DFT results

(001) B1 zirconium nitride surface, d_slab = 11.4 Å | PET-OMat-S (machine-learned potential) | surface energy: 1.21 J/m²